Relaxed structures from a DFT study of N on P's site at the P core of the 90° Shockley partial in InP (F-43m)

They can include metastable forms and reference structures, such as a clean host or a free molecule. Learned potentials proposed many of the starting structures, and made any amorphous part.

The defect in the dipole's cell (In288NP287, charge +2, net moment 2 μB), relaxed in r2SCAN:
576
Lattice="20.4103 -20.5032 0.021 22.9027 20.5032 -0.0398 0 0 16.707" pbc="T T T"
P 11.418 -10.68 0.018
P 21.137 -7.261 0.005
P 28.324 -7.237 0.002
In 8.951 -6.401 0.012
In 23.547 -6.397 0.003
In 30.726 -6.383 0.021
P 37.688 -3.919 0.02
P 8.858 -3.836 0.009
P 23.693 -3.837 0
P 30.843 -3.808 0
In 18.928 -2.985 0.002
In 26.1 -2.958 -0.007
P 3.563 -0.447 0.02
P 19.327 -0.445 0.005
In 8.172 0.44 0.038
P 36.9 2.939 -0.009
P 22.062 2.988 -0.006
P 15.007 3.111 -0.008
In 17.387 3.914 0.001
In 24.483 3.861 -0.011
P 31.888 6.339 0.04
P 24.595 6.416 -0.006
P 17.44 6.455 0.01
In 34.308 7.239 -0.013
In 19.836 7.289 -0.002
In 27.018 7.256 -0.001
P 12.65 9.815 -0.01
P 19.841 9.838 0.006
P 27.051 9.818 -0.008
In 15.044 10.652 0.038
In 22.238 10.694 -0.01
In 29.474 10.659 0.006
P 29.441 13.227 -0.019
P 22.182 13.253 -0.016
In 17.394 14.04 0.006
In 24.587 14.098 -0.025
In 19.632 17.494 -0.026
In 31.875 3.762 0.112
P 15.005 13.201 0.098
In 14.555 0.602 0.203
In 33.227 -2.87 0.345
N 33.998 -0.645 0.908
In 12.047 0.636 1.432
P 35.663 -0.629 1.583
P 12.747 -3.719 1.945
P 30.16 -0.53 1.947
In 12.671 -6.311 2.036
In 25.39 0.444 1.998
In 40.837 0.443 2.038
P 11.438 3.067 2.007
In 6.754 3.903 2.03
In 13.802 3.976 2.047
In 9.064 7.309 2.036
In 23.224 17.509 2.045
P 22.848 20.058 2.028
P 17.636 -17.509 2.084
In 20.041 -16.648 2.088
P 19.917 -14.095 2.088
P 27.091 -14.059 2.074
In 15.036 -13.267 2.095
In 22.319 -13.237 2.086
P 15.039 -10.687 2.091
P 22.289 -10.682 2.086
P 29.45 -10.66 2.082
In 31.86 -9.875 2.09
In 10.216 -9.789 2.113
In 17.466 -9.825 2.094
In 24.687 -9.817 2.088
P 17.518 -7.257 2.1
P 24.726 -7.264 2.086
P 31.838 -7.34 2.093
P 10.234 -7.197 2.098
In 19.946 -6.404 2.095
In 27.125 -6.416 2.084
P 27.237 -3.861 2.072
P 5.216 -3.836 2.097
P 20.097 -3.842 2.101
In 29.639 -3.057 2.079
In 36.464 -3.059 2.081
In 7.638 -2.963 2.13
In 22.525 -2.967 2.085
In 15.28 -2.942 2.067
P 15.856 -0.441 2.148
P 22.941 -0.426 2.063
In 4.752 0.433 2.11
In 18.248 0.432 2.128
P 4.4 2.977 2.068
P 18.497 2.986 2.092
P 25.705 2.991 2.063
In 35.57 3.736 2.062
In 28.162 3.818 2.065
In 20.897 3.856 2.089
P 35.514 6.324 2.062
P 21 6.412 2.089
P 28.242 6.384 2.079
P 13.846 6.501 2.086
In 30.682 7.21 2.136
In 16.254 7.288 2.098
In 23.404 7.277 2.085
P 16.245 9.83 2.12
P 23.434 9.836 2.082
P 30.708 9.797 2.095
In 18.64 10.673 2.097
In 25.845 10.686 2.08
P 18.587 13.223 2.099
P 25.808 13.249 2.068
In 20.972 14.091 2.076
In 28.224 14.1 2.072
P 20.838 16.647 2.06
In 34.205 -6.487 2.207
P 7.217 -0.412 2.218
P 33.095 2.806 2.203
P 34.128 -3.938 2.417
In 32.562 0.281 2.389
P 12.184 -0.4 3.853
In 36.938 0.4 3.895
P 39.494 -0.428 4.022
In 28.92 0.413 3.988
In 11.604 -2.909 4.094
P 26.508 -0.438 4.109
In 1.126 0.432 4.143
P 14.909 2.989 4.125
P 36.841 2.957 4.135
P 7.919 3.127 4.146
In 39.282 3.823 4.121
In 10.306 3.978 4.099
P 10.264 6.506 4.124
P 24.436 16.643 4.137
In 19.615 17.546 4.119
P 21.235 -17.521 4.176
In 23.624 -16.651 4.176
P 16.276 -14.115 4.176
P 23.508 -14.102 4.176
In 18.695 -13.252 4.175
In 25.896 -13.24 4.173
P 11.422 -10.698 4.192
P 18.678 -10.69 4.176
P 25.855 -10.694 4.176
In 28.248 -9.857 4.174
In 13.833 -9.781 4.171
In 21.091 -9.831 4.176
P 21.144 -7.271 4.176
P 28.247 -7.321 4.178
P 13.862 -7.191 4.153
In 30.659 -6.584 4.195
In 16.314 -6.373 4.185
In 23.551 -6.4 4.173
In 9.024 -6.285 4.188
P 30.644 -4.067 4.169
P 37.674 -3.867 4.172
P 16.431 -3.806 4.196
P 23.698 -3.843 4.167
P 9.051 -3.67 4.186
In 3.936 -3.01 4.177
In 18.903 -2.968 4.185
In 26.106 -2.978 4.158
P 3.54 -0.461 4.159
P 19.348 -0.432 4.244
In 14.643 0.429 4.206
In 21.789 0.437 4.183
P 29.371 2.936 4.164
P 22.083 2.987 4.17
In 17.313 3.844 4.171
In 24.505 3.854 4.156
P 31.897 6.281 4.224
P 17.403 6.401 4.186
P 24.613 6.415 4.166
In 34.308 7.216 4.16
In 12.664 7.319 4.173
In 19.804 7.256 4.177
In 27.035 7.267 4.165
P 19.826 9.811 4.18
P 27.077 9.837 4.163
P 12.642 9.852 4.177
In 15.048 10.655 4.207
In 22.223 10.677 4.171
In 29.502 10.702 4.174
P 22.172 13.235 4.164
P 29.504 13.289 4.155
In 17.38 14.078 4.174
In 24.574 14.085 4.155
In 8.256 0.618 4.318
In 31.881 3.679 4.302
P 15.009 13.197 4.251
In 32.924 -3.117 4.529
P 32.312 -0.627 5.054
In 10.961 0.634 5.8
P 30.239 -0.628 5.915
P 36.137 -0.499 6.13
In 40.776 0.429 6.12
In 29.592 -3.108 6.235
In 25.394 0.45 6.228
P 4.395 2.985 6.244
P 25.697 2.996 6.249
P 11.43 3.092 6.194
In 28.142 3.834 6.234
In 13.849 3.89 6.236
P 13.834 6.437 6.246
P 35.559 6.392 6.25
In 9.066 7.3 6.224
P 25.802 13.236 6.241
In 20.961 14.101 6.242
In 28.218 14.082 6.238
P 20.817 16.66 6.21
In 23.207 17.519 6.215
P 22.826 20.069 6.173
P 17.6 -17.52 6.254
In 20.016 -16.663 6.26
P 19.903 -14.107 6.267
P 27.089 -14.061 6.271
In 15.072 -13.23 6.264
In 22.308 -13.248 6.267
P 15.054 -10.66 6.256
P 22.278 -10.691 6.268
P 29.449 -10.666 6.263
In 31.853 -9.861 6.294
In 10.217 -9.794 6.278
In 17.481 -9.818 6.263
In 24.676 -9.827 6.263
P 17.532 -7.256 6.259
P 24.71 -7.274 6.267
P 31.843 -7.327 6.306
P 10.231 -7.202 6.275
In 19.958 -6.404 6.264
In 27.11 -6.439 6.268
In 12.668 -6.318 6.261
P 5.205 -3.858 6.256
P 27.199 -3.886 6.262
P 20.111 -3.846 6.26
P 12.735 -3.722 6.261
In 7.624 -2.977 6.254
In 22.539 -2.974 6.258
In 36.505 -3.043 6.272
In 15.246 -2.919 6.301
P 7.053 -0.456 6.295
P 22.967 -0.436 6.261
In 4.65 0.436 6.253
In 18.099 0.44 6.308
P 18.477 2.983 6.261
In 20.89 3.844 6.253
In 35.635 3.83 6.269
In 6.757 3.902 6.265
P 20.997 6.403 6.262
P 28.239 6.395 6.256
In 30.679 7.217 6.288
In 16.234 7.274 6.273
In 23.404 7.265 6.253
P 16.233 9.821 6.295
P 23.432 9.826 6.256
P 30.707 9.8 6.261
In 18.631 10.667 6.262
In 25.845 10.672 6.251
P 18.579 13.219 6.254
In 34.235 -6.522 6.378
P 15.619 -0.373 6.41
P 33.223 2.913 6.435
P 34.194 -3.986 6.511
In 33.851 0.436 6.81
P 10.531 -0.471 8.068
In 29.167 0.424 8.181
In 37.364 0.411 8.165
P 21.225 -17.525 8.348
In 25.894 -13.202 8.35
In 28.274 -9.809 8.35
P 13.892 -7.23 8.33
P 16.48 -3.84 8.347
In 3.956 -2.997 8.348
In 11.278 -2.952 8.263
In 26.109 -2.957 8.345
P 39.748 -0.454 8.276
P 26.665 -0.434 8.258
In 1.102 0.423 8.328
In 21.759 0.439 8.326
P 36.88 2.938 8.342
P 7.941 2.995 8.325
P 22.069 2.987 8.344
P 29.4 2.966 8.309
P 15.007 3.113 8.345
In 10.285 3.945 8.298
In 24.493 3.857 8.336
In 39.292 3.852 8.319
P 24.601 6.412 8.345
P 10.256 6.475 8.307
In 27.026 7.249 8.347
In 34.312 7.235 8.344
In 12.662 7.276 8.335
In 19.833 7.293 8.349
P 12.649 9.81 8.345
P 27.054 9.812 8.344
In 22.234 10.697 8.342
P 29.442 13.218 8.333
P 22.175 13.256 8.332
In 17.39 14.034 8.349
In 24.581 14.099 8.326
P 24.447 16.659 8.304
In 19.634 17.494 8.318
In 23.616 -16.657 8.353
P 16.282 -14.093 8.358
P 23.514 -14.101 8.353
In 18.7 -13.239 8.358
P 11.421 -10.682 8.372
P 18.676 -10.678 8.357
P 25.875 -10.656 8.352
In 13.843 -9.807 8.351
In 21.09 -9.822 8.356
P 21.139 -7.262 8.358
P 28.301 -7.258 8.358
In 8.95 -6.403 8.366
In 16.335 -6.399 8.351
In 23.548 -6.397 8.356
In 30.7 -6.419 8.38
P 30.779 -3.855 8.365
P 37.689 -3.924 8.351
P 8.856 -3.838 8.363
P 23.7 -3.836 8.352
In 18.931 -2.984 8.352
P 3.553 -0.448 8.372
P 19.335 -0.444 8.352
In 8.168 0.437 8.392
In 17.385 3.92 8.354
P 31.891 6.34 8.392
P 17.436 6.462 8.362
P 19.835 9.844 8.354
In 15.045 10.643 8.394
In 29.479 10.647 8.354
In 31.876 3.762 8.471
P 15.004 13.187 8.453
In 14.554 0.603 8.556
In 33.181 -3.084 8.663
P 33.929 -0.615 9.261
In 12.047 0.636 9.785
P 36.005 -0.628 10.089
P 12.747 -3.719 10.297
In 25.389 0.442 10.336
P 17.626 -17.509 10.439
In 20.035 -16.651 10.441
P 19.914 -14.098 10.442
P 27.089 -14.062 10.427
In 15.032 -13.271 10.449
In 22.316 -13.239 10.44
P 15.038 -10.69 10.445
P 22.286 -10.684 10.441
P 29.448 -10.664 10.435
In 31.859 -9.881 10.446
In 17.464 -9.827 10.447
In 24.684 -9.819 10.443
P 24.721 -7.266 10.442
P 31.844 -7.347 10.45
In 19.945 -6.405 10.447
In 27.119 -6.416 10.442
In 12.671 -6.312 10.389
P 27.229 -3.86 10.434
P 5.212 -3.838 10.448
In 22.525 -2.969 10.435
In 15.281 -2.941 10.418
P 30.071 -0.501 10.371
P 22.94 -0.428 10.409
In 40.842 0.446 10.394
P 4.397 2.975 10.42
P 18.499 2.988 10.442
P 25.71 2.988 10.415
P 11.438 3.066 10.361
In 35.549 3.715 10.435
In 28.169 3.812 10.424
In 6.752 3.9 10.383
In 20.9 3.856 10.438
In 13.801 3.975 10.401
P 35.512 6.311 10.422
P 21.001 6.413 10.439
P 28.245 6.379 10.434
P 13.846 6.5 10.441
In 9.063 7.305 10.39
In 23.405 7.276 10.435
P 23.432 9.836 10.432
P 30.71 9.793 10.45
In 18.639 10.672 10.449
In 25.845 10.684 10.43
P 18.583 13.222 10.448
P 25.805 13.249 10.419
In 20.969 14.09 10.429
In 28.222 14.097 10.421
P 20.836 16.646 10.409
In 23.223 17.508 10.397
P 22.85 20.057 10.387
In 10.217 -9.791 10.467
P 17.517 -7.258 10.453
P 10.234 -7.199 10.451
P 20.097 -3.843 10.452
In 36.509 -3.139 10.456
In 7.635 -2.964 10.482
In 29.627 -3.039 10.458
P 15.859 -0.441 10.498
In 4.743 0.43 10.463
In 18.252 0.433 10.475
In 30.685 7.205 10.491
In 16.253 7.289 10.456
P 16.243 9.831 10.482
In 34.223 -6.522 10.589
P 7.21 -0.414 10.572
P 33.044 2.874 10.62
P 34.159 -3.987 10.791
In 32.373 0.408 11.042
P 12.186 -0.401 12.206
In 11.604 -2.909 12.446
P 39.541 -0.436 12.412
In 28.821 0.425 12.385
In 37.045 0.429 12.351
P 21.234 -17.522 12.529
In 23.623 -16.652 12.529
P 16.277 -14.11 12.532
P 23.508 -14.103 12.53
In 18.696 -13.25 12.53
In 25.897 -13.24 12.526
P 11.422 -10.699 12.547
P 18.677 -10.69 12.53
P 25.856 -10.694 12.53
In 28.249 -9.856 12.526
In 13.833 -9.783 12.525
In 21.09 -9.832 12.53
P 21.139 -7.273 12.531
P 28.249 -7.32 12.532
P 13.862 -7.193 12.506
In 30.66 -6.58 12.544
In 16.313 -6.374 12.538
In 23.544 -6.404 12.529
In 9.024 -6.284 12.54
P 30.645 -4.061 12.532
P 16.43 -3.807 12.548
P 23.683 -3.848 12.524
P 9.051 -3.669 12.538
In 3.934 -3.01 12.53
In 18.902 -2.968 12.536
In 26.089 -2.986 12.517
P 3.536 -0.462 12.517
P 26.435 -0.44 12.483
In 1.12 0.431 12.506
In 21.786 0.437 12.53
P 29.357 2.938 12.541
P 14.911 2.988 12.478
P 22.083 2.987 12.52
P 36.848 2.969 12.509
P 7.919 3.126 12.499
In 17.314 3.842 12.523
In 39.289 3.834 12.483
In 24.504 3.852 12.507
In 10.306 3.979 12.453
P 17.405 6.399 12.54
P 24.613 6.414 12.517
P 10.264 6.507 12.479
In 34.309 7.214 12.519
In 12.664 7.318 12.528
In 19.806 7.255 12.529
In 27.034 7.267 12.518
P 19.826 9.81 12.533
P 27.076 9.837 12.515
P 12.643 9.851 12.533
In 22.223 10.676 12.523
In 29.5 10.704 12.525
P 22.171 13.235 12.516
P 29.502 13.291 12.506
In 17.394 14.049 12.544
In 24.573 14.085 12.507
P 24.434 16.643 12.492
In 19.636 17.531 12.486
P 37.706 -3.901 12.553
P 19.346 -0.433 12.593
In 14.646 0.428 12.557
P 31.887 6.31 12.61
In 15.05 10.649 12.579
P 15.016 13.19 12.644
In 8.256 0.618 12.669
In 31.863 3.72 12.724
In 32.924 -3.104 12.877
P 32.249 -0.631 13.562
In 10.964 0.634 14.153
P 30.148 -0.636 14.303
P 36.105 -0.52 14.512
In 40.779 0.428 14.515
P 11.43 3.092 14.547
P 22.827 20.068 14.545
P 17.609 -17.52 14.612
In 20.024 -16.662 14.615
P 19.905 -14.106 14.621
P 27.093 -14.056 14.624
In 15.065 -13.238 14.621
In 22.31 -13.248 14.621
P 15.05 -10.667 14.61
P 22.279 -10.692 14.622
P 29.456 -10.656 14.616
In 10.216 -9.79 14.631
In 17.476 -9.822 14.617
In 24.676 -9.829 14.618
In 31.86 -9.849 14.647
P 17.527 -7.259 14.613
P 24.707 -7.277 14.621
P 10.231 -7.199 14.628
In 19.952 -6.406 14.618
In 27.107 -6.445 14.623
In 12.668 -6.317 14.614
P 5.207 -3.856 14.609
P 27.184 -3.896 14.619
P 20.101 -3.849 14.615
P 12.735 -3.722 14.614
In 29.575 -3.127 14.605
In 36.529 -3.056 14.634
In 7.625 -2.976 14.607
In 22.527 -2.977 14.615
P 7.056 -0.455 14.648
P 22.938 -0.437 14.623
In 4.653 0.438 14.606
In 25.352 0.458 14.605
P 4.398 2.987 14.597
P 18.477 2.98 14.614
P 25.685 3.001 14.61
In 20.89 3.842 14.605
In 28.128 3.844 14.603
In 35.624 3.809 14.645
In 6.759 3.905 14.618
In 13.85 3.888 14.59
P 13.836 6.435 14.601
P 20.998 6.402 14.614
P 28.231 6.404 14.616
P 35.551 6.375 14.607
In 9.069 7.307 14.578
In 16.237 7.266 14.63
In 23.404 7.265 14.605
P 23.433 9.826 14.608
P 30.702 9.818 14.621
In 18.637 10.658 14.623
In 25.845 10.674 14.603
P 18.589 13.208 14.625
P 25.803 13.237 14.593
In 20.969 14.096 14.602
In 28.218 14.084 14.59
P 20.827 16.656 14.581
In 23.215 17.519 14.578
P 31.853 -7.311 14.655
In 15.246 -2.919 14.654
In 18.1 0.437 14.661
In 30.665 7.242 14.661
P 16.24 9.813 14.658
In 34.231 -6.467 14.752
P 15.62 -0.374 14.763
P 33.233 2.831 14.843
P 34.187 -3.908 14.901
In 33.85 0.323 15.391
P 10.533 -0.47 16.42
In 29.132 0.421 16.536
In 11.28 -2.951 16.616
P 26.641 -0.432 16.62
In 37.293 0.391 16.568
P 21.233 -17.522 16.703
In 23.623 -16.652 16.707
P 16.284 -14.093 16.712
P 23.52 -14.096 16.707
In 18.702 -13.237 16.711
In 25.901 -13.194 16.703
P 18.676 -10.677 16.711
P 25.886 -10.646 16.705
In 13.842 -9.807 16.704
In 21.09 -9.821 16.709
In 28.286 -9.792 16.702
P 13.89 -7.23 16.683
In 16.333 -6.4 16.705
P 16.477 -3.841 16.702
In 3.962 -2.996 16.704
P 39.695 -0.457 16.654
In 1.115 0.427 16.687
In 21.748 0.44 16.692
P 7.942 2.998 16.679
P 29.394 2.964 16.667
In 10.286 3.948 16.651
In 39.307 3.853 16.674
P 10.257 6.479 16.661
In 12.664 7.279 16.687
P 24.455 16.658 16.663
